Calculated properties

When Sn6SrBa in No. 166 is calculated with r2SCAN meta-GGA, the colour CIELAB (L*) is 85, the colour CIELAB (a*) is 0.00, the colour CIELAB (b*) is -1 and the colour CIELAB (C*) is 1.
We ran r2SCAN meta-GGA on GaSr2Ge3 in No. 8 and found that its colour CIELAB (L*) is 70, its colour CIELAB (a*) is 0.00, its colour CIELAB (b*) is -4 and its colour CIELAB (C*) is 4.
When Rh4Sr3Si4 in No. 71 is calculated with r2SCAN meta-GGA, the colour CIELAB (L*) is 79, the colour CIELAB (a*) is -1, the colour CIELAB (b*) is 5 and the colour CIELAB (C*) is 5.
We ran r2SCAN meta-GGA on Fe2Ge in No. 164 and found that its colour CIELAB (L*) is 81, its colour CIELAB (a*) is -5, its colour CIELAB (b*) is 8 and its colour CIELAB (C*) is 9.
We ran r2SCAN meta-GGA on Ca3PdSi3 in C2/m and found that its colour CIELAB (L*) is 69, its colour CIELAB (a*) is -1, its colour CIELAB (b*) is -5 and its colour CIELAB (C*) is 5.
When Mg2RhGe2 in P4/mbm is calculated with r2SCAN meta-GGA, the colour CIELAB (L*) is 74, the colour CIELAB (a*) is 0.00, the colour CIELAB (b*) is -5 and the colour CIELAB (C*) is 5.
We ran r2SCAN meta-GGA on Sn2NiSc2 in No. 12 and found that its colour CIELAB (L*) is 73, its colour CIELAB (a*) is 2, its colour CIELAB (b*) is 0.00 and its colour CIELAB (C*) is 2.
We ran r2SCAN meta-GGA on InLaBa in No. 129 and found that its colour CIELAB (L*) is 78, its colour CIELAB (a*) is -3, its colour CIELAB (b*) is -3 and its colour CIELAB (C*) is 5.